Q: What does RPBE give for Ge at a Σ = 13 (31-40)[0001] symmetric tilt GB in hexagonal close-packed Ru (one solute atom per 0.83 nm²) (remark: only its sign in r2SCAN was checked against measurements; the host has moments that may be an artifact)?
A: The Rice-Wang ΔW_sep per solute, no solute migration to a better surface site after cleavage (< 0 embrittling) is -0.87 eV.

Task: estimate the r²SCAN+rVV10 result for antipolar orthorhombic (Pbca) Hf0.5Zr0.5O2 co-doped with 6.25 cat.% Sc and 6.25 cat.% P (stress-free, one quasi-random Hf14Zr14Sc2P2O64 cell) (remark: not checked against measurements).
Answer: ΔE relative to the polar Pca2_1 phase 11.7 meV per formula unit

Task: estimate the r²SCAN-D4//ωB97X-D3(BJ) result for an intermediate in the gas-phase oxidative addition of GeH4 to PtCl2(CO) to give PtH(GeH3)Cl2(CO) (singlet, with both the old and the new bonds) (remark: not checked against measurements).
Answer: ΔH(298 K) relative to separated reactants -84.0 kJ mol⁻¹

Task: estimate the DD-PBE0 on HSE06 geometries result for a Co-for-Si substitution in sinoite (Si2N2O) (charge -2, spin 3/2, about C1 symmetry, nucleus: N with 2 Si at 1.64 to 1.65 Å and 1 Co at 1.95 Å, 1.95 Å from the atom with the most spin).
Answer: isotropic hyperfine parameter A_iso of ¹⁴N 3.52 MHz, ¹⁴N anisotropic hyperfine constant b (A∥ = a + 2b) 0.77 MHz, ¹⁴N nuclear quadrupole coupling constant 1.15 MHz and atomic spin population (Voronoi partitioning) 0.047 electrons

Q: What does DFT (PBEsol) give for the band of the Hf-F stretch of F bonded to two Hf (mixed with the skeletal bend at Hf bonded to four F and three O; skeletal bend at Hf bonded to three F and four O; the lower in wavenumber of 2 such; 3 modes per cell) on fluorinated monoclinic HfO2(-111), with 18.3 F per nm² (1.3 nm² cell) (remark: not checked against measurements; less sure, as it couples to atoms that were held)?
A: The surface-normal component of the infrared intensity per cell is 8.5 km/mol.

Task: estimate the RPBE result for substitutional Ta on the Fe site at the 1/2⟨111⟩ screw dislocation in Fe in Im-3m (Burgers vector 1/2⟨111⟩, line along ⟨111⟩, one defect per 7.4 Å of line) (remark: the same calculation in r2SCAN missed its lab check; functionals differ widely in iron).
Answer: binding energy to the dislocation (positive = attractive) 0.07 eV

Q: What does ωB97X-D3(BJ) give for the gas-phase TS for protolytic formation of Rh(OOH)F5 from RhF6 and H2O2 with release of HF (quartet path)?
A: The r_H–F (forming bond) is 0.94 angstrom and the Mayer bond order of the forming H-F bond is 0.93.

Q: What does hybrid DFT (HSE06) give for a Ce-for-Al substitution in Al7BN8 in Cm (an ordered alloy, on the 4b site with 4 N neighbours at a mean 1.90 Å) (remark: less sure for a partly filled d or f shell; a charge may not be stable; the host's gap may be too narrow; not checked against measurements)?
A: The (2+/+) double donor level above the valence band is 0.27 eV, the (2+/+) double donor level below the conduction band is 4.78 eV, the (0/-) acceptor level above the valence band is 4.43 eV and the (0/-) acceptor level below the conduction band is 0.61 eV.